SnFe2Si (No. 187) by DFT (PBEsol) → electronic density of states near the Fermi level (within about 0.4 eV) 0.910 states/eV per atom, spin polarization P close to the Fermi level -58.51 %, maximum site-projected spin moment 1.154 Bohr magnetons
zinc-blende InP (No. 216), -3% uniaxial strain along [110] by DFT-LDA (remark: doubtful: the gap is so narrow that the bands may be crossed or inverted) → computed minimum direct band gap 0.120 eV; vs measured: unstrained InP (F-43m): band gap 1.42 eV
Fe9Mn3O16 (No. 25) by PBE+U → computed band gap on the k-point mesh, which may exceed the true gap (0 if below 0.1 eV) 1.66 eV
MoW3Se6Te2 (No. 156), +0.75% biaxial strain in the (0001) plane by GLLB-SC → mh* (harmonic average over directions) 0.938 m₀